formula  case  functional  remark  lg of the uptake rate on surface-oxidised Cu relative to that on Si3N4, at 250 °C  lg of the uptake rate on surface-oxidised Cu relative to that on Si3N4, at 400 °C  lg of the uptake rate on surface-oxidised Cu relative to that on Si3N4, at 550 °C
Cu2O(100) with 5.6 bridging OH per nm² (a model of copper's native oxide) versus amorphous Si3N4 with 4.3 NH2 and 4.3 NH per nm²  initial uptake of MoF6 with no inhibitor, gas-phase precursor at a pressure of 10 Pa  transition-state theory on rev-vdW-DF2//r2SCAN+rVV10 (no better than guessing on published processes)  this method missed its lab check on sticking probabilities; first steps on ideal surfaces, not a film's selectivity; one patch of a glass that a learned potential made; the slab has a lower form; this approach missed its lab check on selectivity  2.2  2.7  2.8